{"compound": "Ni2Co3RuSi4", "space_group": "P2/m", "method": "PBEsol", "mean atomic volume [Å³/atom]": 12}
{"compound": "CsNaTlBi", "space_group": "R3m", "method": "BEEF-vdW", "mean atomic volume [Å³/atom]": 45}
{"compound": "K2NbRuO6", "space_group": "Fm-3m", "method": "r2SCAN-L", "DOS near E_F (about ±0.2 eV) [states/eV per atom]": 0.568}
{"compound": "Y2Pt4InGa", "space_group": "P-3m1", "method": "PBEsol", "mean atomic volume [Å³/atom]": 19}